Simulation summary

Q: What does r²SCAN give for Si$_5$CGe$_4$ (space group P1)?
A: The lattice constant a is 3.741 Å, the lattice constant b is 5.318 Å and the lattice constant c is 10.01 Å.

Task: estimate the r²SCAN result for the point defect Pd$_\text{Pt}$ in BaPtTe (barium platinum telluride) (space group P6$_3$/mmc) (1 in 8).
Answer: lattice constant a 4.671 Å, lattice constant c 9.269 Å, mean distance from the doped site to its 3 nearest neighbours 2.701 Å and change in volume per atom -0.089 %

Task: estimate the r²SCAN result for the point defect Y$_\text{Sc}$ (site 3 of 3) in Sc-Zr-Ru compound Sc$_5$ZrRu$_6$ (space group C2/m) (1 in 10).
Answer: lattice constant a 7.884 Å, lattice constant b 13.65 Å, lattice constant c 4.559 Å, mean distance from the doped site to its 8 nearest neighbours 2.838 Å and change in volume per atom 1.574 %

Q: What does r²SCAN give for Ga substituting for Cu (site 1 of 2) in Cu3AsS4 (space group Pmn21) (1 in 12)?
A: The lattice constant a is 7.395 Å, the lattice constant b is 6.440 Å, the lattice constant c is 6.201 Å, the mean distance from the doped site to its 4 nearest neighbours is 2.310 Å and the change in volume per atom is 2.004 %.